At the r2SCAN+rVV10 level, a 2D sheet of Ni1 Se1 [P-3m1] (1 layer) shows a work function of 4.90 eV.
At the PBEsol level, a slab model of the (001) surface of Al2 Ni1 Sc1 (about 13 Å thick, with Sn for the outermost Al) shows a work function of 4.51 eV.
At the PBEsol level, a (010)-oriented Ga2 Ir1 Sr2 surface [C2/m] (6.5 Å film) shows a work function of 3.30 eV.
According to PBEsol, the (101) surface of CaSc2Pt3 [P4/mmm] (12.4 Å film) has a work function of 3.51 eV.
According to PBEsol, a slab model of the (110) surface of Fe1 Si2 (about 8 Å thick, with Cr for the outermost Fe) (remark: doubtful) has a work function of 4.19 eV.
At the WC level, a (100)-oriented Ag3 Au2 Zn6 surface [C2/m] (12.5 Å film) (remark: doubtful) shows a work function of 4.32 eV.
At the HSE06 level, a (001)-oriented Ag5 Au1 Y6 surface [P2/m] (22.8 Å film) shows a work function of 3.38 eV.
According to HSE06, a slab model of the (001) surface of Al2 La1 Rh1 (about 11 Å thick (on the ordered crystal's own axes), with In for the outermost Al) has a work function of 3.87 eV.